Calculated properties

HfZr2PbO8 (I-42m)
functional: DFT (PBEsol)
bulk modulus B_0: 184 GPa

Ni6Zn2C (Fm-3m)
functional: DFT (PBEsol)
bulk modulus B_0: 212 GPa

Pd2Ni2GeSi (P4mm)
functional: MACE-MPA-0 (machine-learned potential)
bulk modulus B_0: 153 GPa

Ga2SSe2 (I41md)
functional: MACE-MPA-0 (machine-learned potential)
bulk modulus B_0: 26 GPa

CaAsN (P21/m)
functional: DFT (PBEsol)
bulk modulus B_0: 66 GPa

M-type yttrium orthotantalate
functional: r2SCAN meta-GGA
bulk modulus B_0: 164 GPa

LaY2ZrO (P4/mmm)
functional: SevenNet-0 (machine-learned potential)
remark: doubtful: it relaxed to a cell whose proportions differ from the given one's by over 8%
bulk modulus B_0: 63 GPa

Zr3TiV2C6 (P3m1)
functional: PET-OMAD-S (machine-learned potential)
bulk modulus B_0: 247 GPa

Ca3Ga2Sb4 (C2/c)
functional: MACE-MPA-0 (machine-learned potential)
bulk modulus B_0: 34 GPa

ZnCo2In (P4/mmm)
functional: SevenNet-0 (machine-learned potential)
remark: doubtful: it relaxed to a cell whose proportions differ from the given one's by over 8%
bulk modulus B_0: 143 GPa

Sn2Au4SbBi (I4/mmm)
functional: DFT (PBEsol)
bulk modulus B_0: 87 GPa

Nb2TaRh (P4/mmm)
functional: HSE06 hybrid DFT
bulk modulus B_0: 219 GPa

Ta6MoRh (Cmmm)
functional: HSE06 hybrid DFT
bulk modulus B_0: 227 GPa

Mg2HgZnSe4 (Pmm2)
functional: PET-OMat-S (machine-learned potential)
bulk modulus B_0: 46 GPa

TaWV2P4 (Fmm2)
functional: PET-OMat-S (machine-learned potential)
bulk modulus B_0: 186 GPa

Ac3LuO6 (Cm)
functional: DFT (PBEsol)
bulk modulus B_0: 89 GPa

Ba3Mg2As4 (C2/m)
functional: DFT (PBEsol)
bulk modulus B_0: 43 GPa

Nb2Se (P4/nmm)
functional: rVV10
bulk modulus B_0: 76 GPa

NbAl7 (Fm-3m)
functional: PET-OMat-S (machine-learned potential)
bulk modulus B_0: 88 GPa

HfV2Pd2 (Cmcm)
functional: DFT (PBEsol)
bulk modulus B_0: 174 GPa

Ba2SrIn2AsP3 (Cm)
functional: DFT (PBEsol)
bulk modulus B_0: 44 GPa

Ba2BiI (R-3m)
functional: DFT (PBEsol)
bulk modulus B_0: 21 GPa

Ti2Ag3 (C2/m)
functional: EAM (force field)
bulk modulus B_0: 111 GPa

Pt5Cu (P-62m)
functional: EAM (force field)
bulk modulus B_0: 249 GPa